Calculated properties

We ran r2SCAN+rVV10 on a free-standing (010) film of 6 cation layers cut from monoclinic (P21/c) ZrO2 (2×1 cell, bare) (remark: not checked against measurements) and found that its in-plane surface stress τ in the direction of the 10.26 Å cell vector (positive in tension) is 0.88 N/m, its surface stress component perpendicular to the 10.26 Å axis (positive in tension) is 4.65 N/m and its surface shear stress magnitude along the 10.26 Å cell vector is 0.49 N/m.